Al₃Ru₂ (I4/mmm, tetragonal), randomly distributed substitutional Cl on Al sites, 6.0 per 100 lattice sites, or 10% of the Al sites | GGA-PBEsol | electronic density of states at the Fermi energy, N(EF): 0.23 states/(eV atom)
gaseous YCl2(OtBu)⁻, doublet, anion of: (tert-butoxo)dichloroyttrium | ωB97X-D3(BJ) | centre-to-ligand Y–Cl distance: 2.528 Å | r(Y-O): 2.023 Å | Cl-Y-Cl bond angle: 112 deg | Cl-Y-O bond angle (min.): 109 deg | ∠(Cl–Y–O)_max: 110 deg
diamond(100)-(2×1), with one H on each dimer atom, etch step (*C)2CH2 + H(g) → (*C)CH3 + *C• (H• breaking the C-C back bond; once the site has reacted with 1 H2), 1.01 nm² cell | transition-state theory on ωB97M-V//r2SCAN+rVV10 (remark: r2SCAN+rVV10 missed its lab check on barriers; semilocal DFT tends to lower or remove radicals' barriers) | log10 of the gas-surface reaction rate per open site in s⁻¹ at 1 Torr and 25 °C, gas phase as the initial state: -24.2 | log10 of the gas-surface reaction rate per open site in s⁻¹ at 1 Torr and 250 °C, gas phase as the initial state: -11.7 | log10 of the gas-surface reaction rate per open site in s⁻¹ at 1 Torr and 600 °C, gas phase as the initial state: -5.0
monoclinic hafnia (P2₁/c, monoclinic), complex formed by C replacing O and S replacing O, charge -1, spin 1/2, on the O site with 4 Hf at a mean 2.20 Å and the O site with 3 Hf at a mean 2.08 Å, about C1 symmetry, nucleus: Hf with 6 O at 2.08 to 2.31 Å and 1 C at 2.17 Å, 2.17 Å from the atom with the most spin | DD-PBE0 on HSE06 geometries (remark: this charge is never the stable one) | Voronoi atomic spin population ρ: 0.091 electrons